Computed values

reaction Rh(acac)(cod)* → Rh(cyclo[CH2CH2CHCHCH2CHCHCH])(acac)* + H* on Rh(211) precovered with 5.6 CH3 per nm², 1.78 nm² cell, acac: acetylacetonate, cod: 1,5-cyclooctadiene
functional: RPBE//rev-vdW-DF2
remark: the clean surface was searched harder than the layer; it binds differently on the clean surface
energy of the transition state less that on the clean surface, both relative to the gas: 4.93 eV

MoOF4* → MoF4* + O* on Mo(110) already carrying 10.7 × 10¹⁴ CO/cm², 1.12 nm² cell
functional: RPBE//rev-vdW-DF2
remark: the barrier may be far too high, as the path may not begin at the reactant's lowest pose; the saddle has no imaginary mode on a rigid slab; it binds differently on the clean surface
energy of the transition state less that on the clean surface, both relative to the gas: 3.77 eV